First-principles data

Zn7S3Se4 (Imm2), +1% biaxial strain in the (001) plane / r²SCAN / computed bandgap: 1.98 eV
trigonal RhCu2Al3 (#164) / BEEF-vdW / min. optical phonon freq. at Γ (imag. as negative): 111.1 cm^-1